Compound & System & Functional & Remark & Lowest of the three F vibrational frequencies with host atoms fixed [cm-1] & Median of the three fluorine vibration frequencies in the frozen-host approximation [cm-1] & Vibration frequency of the stiffest of the three fluorine modes in a static host [cm-1] \\
\hline
additional F atom in a-Ti42C17N41 & in one cell, at the most stable site, with nearby atoms Ti 2.06, Ti 2.10, Ti 2.20 Å away & r²SCAN & a most stable site has a host atom moved to another place, and a lower one may have been missed; a learned potential made the glass & 212 & 294 & 408 \\